DFT results

formula  space group  case  method  remark  result
diamond-cubic C  -  diffusion of interstitial Ti, neutral charge state  HSE06 hybrid DFT  -  3D migration barrier 1.40 eV
InP  -  diffusion of interstitial Al, 3+ charge state  HSE06 hybrid DFT  -  3D migration barrier 1.69 eV
wurtzite BeO  -  diffusion of interstitial Cl, 1+ charge state  HSE06 hybrid DFT  -  migration energy for two-dimensional diffusion in the (0 0 1) plane 2.11 eV
ordered crystalline InGaZnO₄  -  diffusion of interstitial W, 4+ charge state  r2SCAN meta-GGA  In r2SCAN a form with the displaced host atom further from the guest, or the host further rearranged, lies up to 0.8 eV below the lowest compact form; this method missed its lab check  migration barrier along [0 1 0] 0.97 eV
SiC  -  P migration by the vacancy mechanism, 3C, on Si's site, paired with a vacancy of Si, charge 0, unpaired electrons: 1  HSE06 hybrid DFT  this method missed its lab check  3D migration barrier 5.07 eV
α-quartz GeO₂  -  diffusion of interstitial Ar, neutral charge state  RPA+ on HSE06's orbitals  this method missed its lab check  migration barrier along [0 0 1] 0.25 eV
hexagonal BN  -  diffusion of interstitial Na, 1+ charge state  RPA+ on r²SCAN's orbitals  this method missed its lab check  barrier height for (0 0 1) in-plane migration 0.32 eV
tetragonal ZrSnO₄  I4̄m2, no. 119  diffusion of interstitial O, path: the easiest  r²SCAN on a learned potential's paths  -  E_m 1.24 eV
ordered zinc-blende Si₀.₅Ge₀.₅  -  diffusion of interstitial F, 1+ charge state  r2SCAN meta-GGA  At the lowest form or the saddle a carrier is only weakly bound, and spreads over much of the supercell; not checked against measurements  3D migration barrier 1.07 eV
zinc-blende ZnS  -  diffusion of interstitial Al, 1+ charge state  HSE06 hybrid DFT  this method missed its lab check  3D migration barrier 0.77 eV
MgO  -  F–vacancy pair moving on the O sublattice, 3+ charge state  RPA+ on HSE06's orbitals  The guest and the vacancy have formal charges of one sign, so they may repel, and be kept together only by the definition; this method missed its lab check  3D migration barrier 1.56 eV
bixbyite In₂O₃  -  Mg–vacancy pair moving on the In sublattice, 4- charge state  RPA+ on r²SCAN's orbitals  The guest and the vacancy have formal charges of one sign, so they may repel, and be kept together only by the definition; this method missed its lab check  3D migration barrier 2.01 eV